Simulation summary

Formula  Symmetry  System  Method  Surface energy [J/m²]
N3YZr2  #139  (001) surface  r2SCAN meta-GGA  1.35
Ag12Cu10I32Li12Se3  #3  (001) surface  r²SCAN+rVV10  0.07